DFT-r2SCAN predicts that IrFr5O6 [No. 12] has a magnetic moment per atom of 0.17 Bohr magnetons per atom.